{"formula": "Rb3MnCl7", "sg": "P4/mbm", "xc": "r2SCAN+U+rVV10", "other spins edge below the valence band top [eV]": 0.02, "other spins edge above the conduction band bottom [eV]": 1.75}
{"formula": "LiTlUBr6", "sg": "P-31c, #163", "xc": "r2SCAN+U", "other spins edge below the valence band top [eV]": 0.41, "other spins edge above the conduction band bottom [eV]": 1.02}
{"formula": "Ca2CrHfO6", "sg": "P2_1/c, #14", "xc": "r2SCAN+U", "other spins edge below the valence band top [eV]": 0.78, "other spins edge above the conduction band bottom [eV]": 1.43}
{"formula": "C32H28Co3N6O10", "sg": "P-1, #2", "xc": "r2SCAN+rVV10", "other spins edge below the valence band top [eV]": 0.24, "other spins edge above the conduction band bottom [eV]": 0.10}
{"formula": "CrO(AsO4)", "sg": "P2_1/c, #14", "xc": "r2SCAN+U+rVV10", "other spins edge below the valence band top [eV]": 0.55, "other spins edge above the conduction band bottom [eV]": 0.78}
{"formula": "Cu2Fe3Nb(PO4)6", "sg": "P1, #1", "xc": "r2SCAN+U", "other spins edge below the valence band top [eV]": 0.06, "other spins edge above the conduction band bottom [eV]": 0.43}
{"formula": "RaGdCl5", "sg": "C2/c, #15", "xc": "r2SCAN+rVV10", "other spins edge below the valence band top [eV]": 0.05, "other spins edge above the conduction band bottom [eV]": 0.93}
{"formula": "NiAuF6", "sg": "C2/c, #15", "xc": "r2SCAN+U", "other spins edge below the valence band top [eV]": 0.76, "other spins edge above the conduction band bottom [eV]": 0.02}